Calculated properties

Calculations on a surface Ti atom (bonded to 5 N, and to C of the adsorbate; 0.1 Å above the adsorbate-free surface's top heavy atom) beside the adsorbed product of the step GaMe3 → GaMe2* + Me* on clean TiN(100) slab (coverage 0.86 per nm²) with PBEsol ΔSCF on r²SCAN+rVV10 geometries (remark: its lab check passed, but had no case like this; the program warned about the relaxation's electronic state; its calibration, in a metal, may not carry over; the product may have lower forms) yield an EB(Ti 2p3/2) (EF = 0, calibrated to one experimental line) of 455.03 eV.
Calculations on a surface Ti atom (bonded to 5 O, and to Cl of the adsorbate; 0.7 Å below the adsorbate-free surface's top heavy atom) beside reacted SiH2Cl2 (split into ClH2Si (on O and Ti) and Cl (on Ti)) on bare anatase TiO2(101) (coverage 0.86 per nm²) with PBEsol ΔSCF on r²SCAN+rVV10 geometries (remark: its lab check passed, but had no case like this; its calibration, in a metal, may not carry over; other products may be lower; less sure, as electrons probably drifted into a level that the hole pulls down; less sure for a transition metal in a compound) yield an EB(Ti 2p3/2) (adsorbate-free surface E_vac = 0, calibrated to one experimental line) of 463.09 eV.
With r²SCAN ΔSCF on r²SCAN+rVV10 geometries, we obtain for a Ti atom (bonded to 4 Br, and to Co and 3 Si of the surface) of intact adsorbed TiBr4 on clean Si-Co-Si trilayer-terminated CoSi₂(111) (coverage 0.91 per nm²) (remark: its lab check passed, but had no case like this; partly dissociated, with a bond stretched by over 18%; its calibration, in a metal, may not carry over; at best metastable, as a reacted form is lower; less sure for a transition metal in a compound) an EB(Ti 2p3/2) (EF = 0, calibrated to one experimental line) of 455.08 eV.
With RPBE ΔSCF on r²SCAN+rVV10 geometries, we obtain for a surface Ti atom (bonded to 8 Si, and to S of the adsorbate; 0.1 Å below the adsorbate-free surface's top heavy atom) beside adsorbed atomic S on bare (001) surface of C54-TiSi₂ (coverage 0.64 per nm²) (remark: its lab check passed, but had no case like this; the thin slab distorts; the surface is metastable, as it has a lower form; its calibration, in a metal, may not carry over) an EB(Ti 2p3/2) (EF = 0, calibrated to one experimental line) of 453.79 eV.
With LAK ΔSCF on r²SCAN geometries, we obtain for a Ti atom (bonded to 1 O at 1.96 Å, 5 N at 2.02 to 2.35 Å and 1 F at 2.08 Å; bonded to the added F; in the electrode's outer plane) at F on O's site (2.0 Å into the monoclinic ZrO2(010) from the electrode's outer plane) in a stack of monoclinic ZrO₂(010) sandwiched between TiN(001) electrodes with an excess of 5.5 O atoms/nm² (remark: atoms' shifts narrowly missed their lab check; one small model of the interface) a Ti 2p3/2 core-electron binding energy (CEBE) from the Fermi level, with one-line calibration to experiment of 456.09 eV and a Ti 2p core-electron binding energy (CEBE) minus its mean inside the electrode without the defect of 1.17 eV.